r²SCAN molecular dynamics gives the recoil ejection of HfF from the surface of fluorinated monoclinic HfO2(-111), with 18.3 F per nm² (kick along the outward normal to the group HfF as a whole with ligands that it shared with its neighbours, which has 3 Hf-O, 3 Hf-F and 1 F-Hf bonds to the surface and whose Hf lies 2.23 Å below the highest atom, 1.31 nm² cell at 0 K, one trajectory after a recoil of 22.28 eV, the departing fragment being the kicked atoms with any ligands that hung on them, less any that have broken away) a kinetic energy of the departing fragment along the surface normal at t = 262.76 fs of 3.19 eV. r²SCAN molecular dynamics gives the recoil ejection of AlF from the surface of α-Al$_2$O$_3$ (0001) surface after substituting 2 F for O at 5.1 per square nanometre, starting from the bare surface (one trajectory at a recoil energy of 16.07 eV, collective outward-normal kick to AlF including bridging ligands, 2 Al-O, 2 Al-F and 1 F-Al surface bonds, Al 1.70 Å below the highest atom, 1.37 nm² cell, 0 K, departing species defined as the kicked atoms and any ligands hanging on them, excluding any that split off) a kinetic energy of the departing fragment along the surface normal at t = 76.22 fs of 2.91 eV, a kinetic energy of the departing fragment along the surface normal at t = 92.31 fs of 1.93 eV, a kinetic energy of the departing fragment along the surface normal at t = 114.27 fs of 0.70 eV and a kinetic energy of the departing fragment along the surface normal at t = 153.56 fs of 0.78 eV. r²SCAN molecular dynamics predicts that the recoil ejection of SiI from the surface of (111) face of silicon with I at a coverage of 5.2 nm⁻² substituting for H in an original termination of one H per outermost atom (kick along the outward normal to the group SiI as a whole, which has 3 Si-Si bonds to the surface and whose Si lies 2.45 Å below the highest atom, 1.15 nm² cell at 0 K, one trajectory after a recoil of 29.17 eV, the departing fragment being the kicked atoms with any ligands that hung on them, less any that have broken away) has a kinetic energy of the departing fragment along the surface normal at t = 64.91 fs of 20.36 eV, a kinetic energy of the departing fragment along the surface normal at t = 74.87 fs of 19.82 eV and a kinetic energy of the departing fragment along the surface normal at t = 124.79 fs of 1.69 eV. r²SCAN molecular dynamics predicts that the recoil ejection of Si from the surface of α-cristobalite SiO2(101) with 4.9 F per nm², then modified (O replaced by 2 F: 0.6 per nm²) (kick along the outward normal to the Si atom and not to its ligands, which has 2 Si-O and 2 Si-F bonds to the surface or its ligands and lies 1.00 Å below the highest atom, 1.63 nm² cell at 0 K, one trajectory after a recoil of 20.26 eV, the departing fragment being the kicked atoms with any ligands that hung on them, less any that have broken away) has a kinetic energy of the departing fragment along the surface normal at t = 11.41 fs of 5.43 eV, a kinetic energy of the departing fragment along the surface normal at t = 25.78 fs of 3.67 eV, a kinetic energy of the departing fragment along the surface normal at t = 42.79 fs of 2.79 eV, a kinetic energy of the departing fragment along the surface normal at t = 61.05 fs of 2.21 eV and a kinetic energy of the departing fragment along the surface normal at t = 80.34 fs of 2.00 eV.